Q: What does DFT (PBEsol) give for AgMnInS3 (P1)?
A: The transverse acoustic velocity vT in polycrystalline form is 1.818 km s⁻¹ and the Debye temperature from elastic constants is 216.9 K.

Task: estimate the MACE-MPA-0 (machine-learned potential) result for CdHg2ZnTeS3 (Amm2).
Answer: transverse acoustic velocity vT in polycrystalline form 1.564 km s⁻¹ and Debye temperature from elastic constants 173.5 K

Task: estimate the DFT (PBEsol) result for WCo₈ (I4/mmm, No. 139).
Answer: transverse acoustic velocity vT in polycrystalline form 3.346 km s⁻¹ and Debye temperature from elastic constants 503.2 K

Q: What does MACE-MPA-0 (machine-learned potential) give for Cu₁₀AgAu (C2/m, No. 12)?
A: The transverse acoustic velocity vT in polycrystalline form is 2.097 km s⁻¹ and the Debye temperature from elastic constants is 297.7 K.

Task: estimate the MACE-MPA-0 (machine-learned potential) result for NaLiCdI4 (P2/m).
Answer: transverse acoustic velocity vT in polycrystalline form 1.250 km s⁻¹ and Debye temperature from elastic constants 126.5 K

Q: What does PET-OMAD-S (machine-learned potential) give for YTiB4 (Pmmm)?
A: The transverse acoustic velocity vT in polycrystalline form is 5.906 km s⁻¹ and the Debye temperature from elastic constants is 894.5 K.

Q: What does DFT (PBEsol) give for Ga₃Al₄Sb₇ (I4̄m2, No. 119)?
A: The transverse acoustic velocity vT in polycrystalline form is 2.500 km s⁻¹ and the Debye temperature from elastic constants is 269.6 K.

Task: estimate the PET-OMat-S (machine-learned potential) result for MgZn3Ge4As8 (P1).
Answer: transverse acoustic velocity vT in polycrystalline form 2.610 km s⁻¹ and Debye temperature from elastic constants 299.0 K

Q: What does DFT (PBEsol) give for Mg3HgTe4 (P-43m)?
A: The transverse acoustic velocity vT in polycrystalline form is 1.575 km s⁻¹ and the Debye temperature from elastic constants is 163.4 K.

Task: estimate the DFT (PBEsol) result for Sc₂Ni₃Rh₃B₄ (Cmmm, No. 65).
Answer: transverse acoustic velocity vT in polycrystalline form 4.034 km s⁻¹ and Debye temperature from elastic constants 594.4 K

Task: estimate the SevenNet-0 (machine-learned potential) result for LaGd3Y4Bi4 (C2/m).
Answer: transverse acoustic velocity vT in polycrystalline form 1.490 km s⁻¹ and Debye temperature from elastic constants 159.6 K

Q: What does DFT (r2SCAN) give for NbAl (P21/m)?
A: The transverse acoustic velocity vT in polycrystalline form is 3.348 km s⁻¹ and the Debye temperature from elastic constants is 436.1 K.

Task: estimate the PET-MAD-S 1.6 (machine-learned potential) result for Nb₆Al₂InC₃ (Cm, No. 8).
Answer: transverse acoustic velocity vT in polycrystalline form 3.733 km s⁻¹ and Debye temperature from elastic constants 501.3 K

Q: What does hybrid DFT (HSE06) give for Mg₂Ta₂O₇ (C2/m, No. 12)?
A: The transverse acoustic velocity vT in polycrystalline form is 2.334 km s⁻¹ and the Debye temperature from elastic constants is 328.4 K.

Q: What does DFT (PBEsol) give for MgCdHgTe₃ (Imm2, No. 44)?
A: The transverse acoustic velocity vT in polycrystalline form is 1.496 km s⁻¹ and the Debye temperature from elastic constants is 154.6 K.

Task: estimate the SevenNet-l3i5 (machine-learned potential) result for Ba5Sr3Au4 (Cm).
Answer: transverse acoustic velocity vT in polycrystalline form 0.940 km s⁻¹ and Debye temperature from elastic constants 84.42 K

Q: What does SevenNet-0 (machine-learned potential) give for Cd2MgZn3Te6 (P1)?
A: The transverse acoustic velocity vT in polycrystalline form is 1.521 km s⁻¹ and the Debye temperature from elastic constants is 159.7 K.

Task: estimate the SG4 result for Ag₂Sc₂SSe₃ (C2, No. 5).
Answer: transverse acoustic velocity vT in polycrystalline form 1.182 km s⁻¹ and Debye temperature from elastic constants 135.8 K

Task: estimate the DFT (PBEsol) result for CaMgTl₂Br₅Cl (P1, No. 1).
Answer: transverse acoustic velocity vT in polycrystalline form 1.216 km s⁻¹ and Debye temperature from elastic constants 130.6 K

Q: What does DFT (r2SCAN) give for CsRbPb2Cl6 (Pmn21)?
A: The transverse acoustic velocity vT in polycrystalline form is 1.403 km s⁻¹ and the Debye temperature from elastic constants is 146.1 K.

Task: estimate the HISS result for KLiMg₃O₄ (Cm, No. 8).
Answer: transverse acoustic velocity vT in polycrystalline form 4.228 km s⁻¹ and Debye temperature from elastic constants 607.9 K

Q: What does DFT (PBEsol) give for Ba2SrMgS4 (P2/m)?
A: The transverse acoustic velocity vT in polycrystalline form is 2.601 km s⁻¹ and the Debye temperature from elastic constants is 288.6 K.

Q: What does DFT (PBEsol) give for Mg₂CdZn₂Te₅ (Imm2, No. 44)?
A: The transverse acoustic velocity vT in polycrystalline form is 1.778 km s⁻¹ and the Debye temperature from elastic constants is 188.5 K.

Q: What does DFT (PBEsol) give for PbCr₂O₆ (P3̄1m, No. 162)?
A: The transverse acoustic velocity vT in polycrystalline form is 2.731 km s⁻¹ and the Debye temperature from elastic constants is 395.4 K.

Q: What does DFT (PBEsol) give for InGaAlBAs₃N (P1, No. 1)?
A: The transverse acoustic velocity vT in polycrystalline form is 3.008 km s⁻¹ and the Debye temperature from elastic constants is 381.2 K.

Task: estimate the MACE-MPA-0 (machine-learned potential) result for Zr₅Sn₃O₁₆ (P1, No. 1).
Answer: transverse acoustic velocity vT in polycrystalline form 3.692 km s⁻¹ and Debye temperature from elastic constants 542.5 K

Q: What does DFT (PBEsol) give for SrCaMgS₃ (C2/c, No. 15)?
A: The transverse acoustic velocity vT in polycrystalline form is 3.500 km s⁻¹ and the Debye temperature from elastic constants is 411.4 K.

Task: estimate the Stillinger-Weber (force field) result for Cd4Hg2S4TeSe (P1).
Answer: transverse acoustic velocity vT in polycrystalline form 2.195 km s⁻¹ and Debye temperature from elastic constants 243.5 K

Q: What does MACE-MPA-0 (machine-learned potential) give for La₃Y₃In₂GaGe₃ (C2, No. 5)?
A: The transverse acoustic velocity vT in polycrystalline form is 2.276 km s⁻¹ and the Debye temperature from elastic constants is 251.0 K.

Q: What does DFT (PBEsol) give for Sr₃CaS₂O₂ (Cmmm, No. 65)?
A: The transverse acoustic velocity vT in polycrystalline form is 3.318 km s⁻¹ and the Debye temperature from elastic constants is 393.6 K.

Task: estimate the DFT (PBEsol) result for MoGaO4 (I41md).
Answer: transverse acoustic velocity vT in polycrystalline form 3.804 km s⁻¹ and Debye temperature from elastic constants 578.4 K

Q: What does DFT (PBEsol) give for CaLaAgSeTe₂ (Cmcm, No. 63)?
A: The transverse acoustic velocity vT in polycrystalline form is 1.833 km s⁻¹ and the Debye temperature from elastic constants is 200.7 K.